Simulation summary

With PET-OMat-S (machine-learned potential), we obtain for Co2 Ni1 Pt1 (I4/mmm) (remark: without LO-TO splitting) a maximum zone-center phonon frequency (no LO-TO splitting) of 240 cm-1.

With DFT-PBEsol, we obtain for As1 Sb1 Ti2 Zr2 (I4mm) (remark: without LO-TO splitting) a maximum zone-center phonon frequency (no LO-TO splitting) of 326 cm-1.

Calculations on La1 O6 Sb1 Sr2 (C2/m) with MACE-MPA-0 (machine-learned potential) (remark: without LO-TO splitting) yield a maximum zone-center phonon frequency (no LO-TO splitting) of 675 cm-1.

Calculations on Co1 Mn3 (P6$_{3}$/mmc) with DFT-PBEsol (remark: without LO-TO splitting) yield a maximum zone-center phonon frequency (no LO-TO splitting) of 314 cm-1.

Calculations on MnCo2AuN (P4/mmm) with DFT-HSE06 (remark: without LO-TO splitting) yield a maximum zone-center phonon frequency (no LO-TO splitting) of 659 cm-1.

Calculations on Al2 Rh1 Ru1 (Fm$\bar{3}$m) (in the RhCoAl$_{2}$ lattice) with PET-OMAD-S (machine-learned potential) (remark: without LO-TO splitting) yield a maximum zone-center phonon frequency (no LO-TO splitting) of 380 cm-1.

With PET-OMAD-S (machine-learned potential), we obtain for Se1 Si2 Te1 Zr2 (P4mm) (remark: without LO-TO splitting) a maximum zone-center phonon frequency (no LO-TO splitting) of 318 cm-1.

Calculations on Ba2 Cu1 Ir1 (R3m) (under biaxial strain of +1.5% in the (0001) plane, other dimensions fixed) with PET-OMAD-S (machine-learned potential) (remark: without LO-TO splitting) yield a maximum zone-center phonon frequency (no LO-TO splitting) of 175 cm-1.